Task: estimate the r2SCAN+rVV10 result for the band of the bend of OH bonded to Si (mixed with the Si-O stretch of OH bonded to Si; motion of the slab's own bonds; 2 modes per cell) at the reacting site before the step O-H* + HfI4 → O-HfI3* + HI on alpha-cristobalite SiO₂ (101) surface carrying 4.9 × 10¹⁴ single silanols/cm² (1.6 nm² per periodic cell) (remark: not checked against measurements).
Answer: out-of-plane IR intensity per cell 2.9 km/mol